At the DFT (r2SCAN) level, tetragonal Rh2Mg2La in #139 shows an average atomic basin volume of lanthanum from Bader analysis of 22.4 Å³, an average atomic basin volume of magnesium from Bader analysis of 6.7 Å³ and an average atomic basin volume of rhodium from Bader analysis of 33.1 Å³.
According to DFT (r2SCAN), orthorhombic Ni3Fe in #44 has a ρλ product along the least favorable axis of 9.43 ×10⁻¹⁶ Ω m² and a spin polarisation of the current of 60 %.